Computed values

Task: estimate the PET-MAD-S 1.6 (machine-learned potential) result for TaIr₃Al₂ intermetallic in P4/mmm.
Answer: volume 14.3 Å³ per atom

Q: What does MACE-MPA-0 (machine-learned potential) give for magnesium lutetium oxide (MgLu₃O) in Pm3̄m?
A: The energy of formation is -1.25 eV per atom.

Task: estimate the SCAN result for Rh₃Ir intermetallic in Pm3̄m (+3% strain along [001], no Poisson relaxation).
Answer: density of states within about 0.2 eV of the Fermi level 1.244 states/eV per atom and mean Fermi velocity 5.072 10⁵ m/s

Task: estimate the HSE06+D3 result for H in P6₃/mmc (pressurized to 2 GPa) (remark: doubtful: two programs disagree under rVV10).
Answer: computed smallest direct gap 9.324 eV
When H2 (solid, P63/mmc) at ambient pressure is measured, the band gap is 15.0 eV (solid molecular hydrogen).